Formula & Symmetry & Functional & Width of the clear window above the lowest plasmon [eV] & Width of the hyperbolic range of photon energy [eV] & Chroma C* & Lightness L* & Redness a* & Yellowness b* \\
\hline
rock-salt HgTe & Fm-3m & r2SCAN+rVV10 & 0.00 & 0.00 & 8 & 82.3 & -1 & -8 \\
Ni$_{15}$O$_{16}$ & R-3m & r2SCAN & 0.00 & 0.09 & 12 & 58 & 0.00 & -12 \\
double perovskite Sr$_2$MgOsO$_6$ & - & r2SCAN & 1.53 & 0.00 & 13 & 50 & 1 & -13 \\
Y$_2$Mo$_2$O$_7$ pyrochlore & - & r2SCAN & 0.00 & 0.00 & 9 & 40 & -2 & -8.9 \\